a-SiO₂, reaction Si-O + CH3OH → Si-OCH3 + H-O of one molecule with one Si-O bond, for one representative 1.63 Å Si–O bond, attacked Si coordinated by 4 O, leaving O by 2 Si, Si–O–Si angle 126° by rev-vdW-DF2 on r²SCAN+rVV10 geometries (remark: not checked against measurements; a learned potential made the glass) → energy of the molecule beside the bond before it reacts (relative to the free gas and the empty glass) 0.29 eV
substitutional N at the O site in a-InGaZnO with In:Ga:Zn = 1:4:1, at the oxygen site bound to gallium at 1.82 and 1.83 Å and to zinc at 2.02 Å before defect formation by HSE06 (relaxed in HSE06) (remark: a learned potential made the glass; not checked against measurements, and a related check on crystals missed; one site in one model) → transition level below conduction band (0/-1) 0.56 eV, transition level above valence band (0/-1) 2.48 eV
gaseous GaF3(PMe3), name: trifluoro(trimethylphosphine)gallium by binary-encounter-Bethe (BEB) theory on Hartree-Fock orbitals with an ωB97M-V threshold (remark: not checked against measurements) → peak total electron-impact ionization cross section 15.7 Å², electron energy at the peak of the ionization cross section 93 eV
reaction CH₃N(C)CH₃* + O* → CH₃N(C)CH₂* + OH* on the Ru(0001) surface by r²SCAN+rVV10//rev-vdW-DF2 (remark: not checked against measurements) → reaction energy (each species adsorbed separately) 0.75 eV
gas-phase reaction Pt(CO)3(SMe2) → Pt(CO)3 + Me2S by PBE0-D3(BJ) → Pt-S distance to the leaving ligand in the reactant 2.541 Å, total Wiberg-Mayer bond order to the leaving ligand 0.17, relaxed force constant of the bond that breaks 46 N/m, Bader charge on the leaving ligand in the reactant 0.19 e, electronic dissociation energy to unrelaxed fragments 84 kJ/mol
splitting of surface-bound Ta(CH₃O)₃(NH₃) into surface-bound Ta(CH₃O)₃ and NH₃ on the nitrogen-terminated (101̄1) face of the epsilon phase of TaN by r²SCAN+rVV10//rev-vdW-DF2 (remark: the same calculation in rev-vdW-DF2 missed its lab check) → activation barrier from the adsorbed reactant 1.02 eV
amorphous InGaZnO4 (cooled at 270 K/ps), O atom (of a hydroxyl; neighbours Zn at 1.97 Å (which has 4 O), In at 2.29 Å (6 O), In at 2.50 Å (6 O); H at 0.987 Å; 0.99 Å from the defect) at interstitial H (charge -1; as a hydroxyl; nearest metals Zn at 2.2 Å, Zn at 2.3 Å, In at 2.5 Å, In at 2.6 Å and In at 2.7 Å) by HSE06 ΔSCF on r²SCAN geometries (remark: a learned potential made the glass; metals trap two of the electrons, and in HSE06 such forms are almost never as stable as charge +1; includes a lasting rearrangement of the glass; without the cell's charged background, about 0.2 eV higher per unit of positive charge) → core-level O 1s binding-energy shift (relative to its element's mean in the defect-free film) 1.08 eV
tetragonal (P42/nmc) ZrO2 with La on 6.25% of the cation sites and F on 3.12% of the anion sites, stress-free, one quasi-random Zr30La2O62F2 cell by r²SCAN+rVV10 → density 6.097 g/cm³, effective polar phonon frequency 205 cm-1
Se–Br pair (neutral atoms, isolated), lowest-lying state found, taken as positive with the positive pole at Br by scalar-relativistic r²SCAN → dipole moment (0.7 Å apart) 0.80 D, dipole moment (0.8 Å apart) 0.89 D, dipole moment (0.9 Å apart) 0.96 D, dipole moment (1 Å apart) 1.03 D, dipole moment (1.1 Å apart) 1.10 D, dipole moment (1.2 Å apart) 1.16 D
monoclinic hafnium oxide (No. 14), V_O–F_O center, charge -2, spin 1/2, on the O site with 4 Hf at a mean 2.20 Å and the O site with 3 Hf at a mean 2.08 Å, about C1 symmetry, nucleus: Hf with 6 O at 2.13 to 2.32 Å, 3.17 Å from the atom with the most spin by PBEsol on HSE06 geometries (remark: hardly checked against measurements for such a metal; the orbital term is left out, and may be large; the isotropic part lacks core polarization) → isotropic ¹⁷⁷Hf hyperfine coupling a 75.8 MHz, axial ¹⁷⁷Hf hyperfine coupling b (A∥ = a + 2b) 6.67 MHz
clean C54-TiSi₂(001), surface Ti atom (bonded to 8 Si, and to Cl of the adsorbate; level with the adsorbate-free surface's top heavy atom; one of 3 alike) beside reacted SiCl4 (split into Cl3Si (on Si and Ti) and Cl (on Ti)), at a coverage of 0.64/nm² by PBEsol ΔSCF on r²SCAN+rVV10 geometries (remark: its lab check passed, but had no case like this; the thin slab distorts; the surface is metastable, as it has a lower form; its calibration, in a metal, may not carry over; other products may be lower) → core-level Ti 2p3/2 binding energy (from the Fermi level, calibrated to one measured line) 453.85 eV
BHCl₂* → BHCl* + Cl* on Ni(111) by harmonic transition-state theory on optB88-vdW//rev-vdW-DF2 (remark: the same calculation in rev-vdW-DF2 missed its lab check on barriers) → log10 of the forward rate constant in s⁻¹ (200 °C) 11.7, log10 of the forward rate constant in s⁻¹ (300 °C) 11.9, log10 of the forward rate constant in s⁻¹ (400 °C) 12.0, log10 of the backward rate constant in s⁻¹ (300 °C, per site at unit coverages) 5.7, log10 of the reaction probability per collision from the gas (300 °C) 0.0
antipolar orthorhombic (Pbca) Hf₀.₅Zr₀.₅O₂ doped with 6.25 cat.% Gd, charge-compensated by oxygen vacancies on 1.56% of the O sites, +3% biaxial strain relative to the polar phase's (111) plane, lowest-energy orientation for this phase, one Hf₁₅Zr₁₅Gd₂O₆₃ SQS cell by r²SCAN+rVV10 → volume per cation site 34.86 Å³, mean in-plane stress (positive if tensile) 8.8 GPa
hexagonal lanthanum oxide (No. 164), Zr_La, total spin moment of 0 μB in the +1 charge state and 1 μB in the 0 charge state, with a metastable structure in the +1 charge state by HSE06 (remark: from an extrapolated curve; such barriers missed their lab check, and real ones can be far lower) → classical capture barrier from the configuration-coordinate curves (electron capture at charge +1) 0.06 eV, Marcus capture barrier (electron capture at charge +1) 0.07 eV
amorphous In-Ga-Zn-O (In:Ga:Zn = 2:1:1), O atom (bonded to 2 In, 1 Ga and 1 Zn at 1.85 to 2.27 Å), quenched structure 7, no defects by HSE06 on r²SCAN geometries (remark: such values missed their lab check; a learned potential made the glass) → quadrupole coupling C_Q of ¹⁷O 1.18 MHz
HfSiO4 (I41/amd), vacancy of Hf, charge -1, spin 1/2, about C1 symmetry, nucleus: Si with 4 O at 1.58 to 1.66 Å, 3.24 Å from the atom with the most spin by r²SCAN on HSE06 geometries (remark: this charge is never the stable one; the isotropic part lacks core polarization) → isotropic ²⁹Si hyperfine coupling a 2.56 MHz, axial ²⁹Si hyperfine coupling b (A∥ = a + 2b) -0.30 MHz
the gas-phase reaction HCOOH → HCO + OH by a collision-limit estimate on ωB97M-V//PBE0-D3(BJ) with Lindemann falloff (remark: not checked against measurements) → log10 of an upper bound on the rate constant in s⁻¹ (300 °C, in 100 Pa of N2) -27.3
0.5 ML O(3-fold hollow)/Mo(110)-(2×1), C atom (in C2H5; bonded to 2 H and C, and to 2 Mo of the surface) of reacted GaEt3 (split into C4H10Ga (on O) and C2H5 (on Mo)), at a coverage of 0.89/nm² by r²SCAN on r²SCAN+rVV10 geometries (remark: other products may be lower) → Bader charge of C (ground state) -0.44 e, Bader charge of C (with the core hole, counting its charge) -1.19 e, adsorbate's gain of Bader electrons with the core hole (which overstates the charge transfer) 0.60
sapphire (alumina), N_O–N_O center, charge 0, atom: N with 1 N at 1.72 Å and 3 Al at 1.82 to 1.96 Å, part of the defect by PBEsol ΔSCF on r²SCAN geometries (remark: such values missed their lab check) → core-level N 1s binding-energy shift (relative to N on O's site at charge -1) 2.65 eV
complex of hydrogen with silicon-site nitrogen close to where Al₂O₃ meets (001)-oriented Si, distance from interface 1 3.5 Å, within Si, upper (001) face adjoining Al₂O₃ by r2SCAN (remark: one site in one model; the passivant doesn't stay bonded at the defect; not checked against measurements) → binding energy (positive if bound) relative to interstitial H 7.9 Å into the Si (Fermi level at mid-gap of Si) 2.18 eV, binding energy (positive if bound) relative to interstitial H 7.9 Å into the Si (Fermi level at the CBM of Si) 2.01 eV
B4 zinc oxide, V_Zn–Ni_Zn center, in the lowest-lying minimum on its diffusion path by r2SCAN (remark: a rival form or path lies close; the supercell may bias an open shell's anisotropy; not checked against measurements) → lowest principal value of the elastic dipole (positive if it expands the crystal) (charge -2, Fermi level at the valence band top) -1.4 eV, middle principal value of the elastic dipole (positive if it expands the crystal) (charge -2, Fermi level at the valence band top) -0.7 eV, highest principal value of the elastic dipole (positive if it expands the crystal) (charge -2, Fermi level at the valence band top) 1.1 eV
Hf₀.₇₅Zr₀.₂₅O₂, polar orthorhombic Pca21 structure, O sublattice 1.56% vacant with no charge compensation, at zero stress, single quasirandom Hf₂₄Zr₈O₆₃ supercell without domain walls, tensor axes: 1 long axis, 3 along P (P = 0 in fluorite) by HSE06 (remark: not checked against measurements) → elastic constant C11 373 GPa, elastic constant C22 411 GPa, elastic constant C33 396 GPa, elastic constant C23 130 GPa, elastic constant C13 106 GPa, elastic constant C12 143 GPa
benzene adsorbed on Si(100)-(2×1), with one H on each dimer atom, coverage 0.85 per nm², intact by rev-vdW-DF2//r²SCAN+rVV10 (remark: not checked against measurements) → adsorption energy (negative if bound) -0.27 eV
yttrium- and fluorine-doped tetragonal ZrO₂ (space group P42/nmc) with Y on 3.12% of the cation sites and F on 1.56% of the anion sites, fully relaxed, single Zr₃₁YO₆₃F SQS by r2SCAN (remark: the same calculation in r2SCAN+rVV10 missed its lab check) → energy relative to the polar Pca21 phase 31.7 meV per formula unit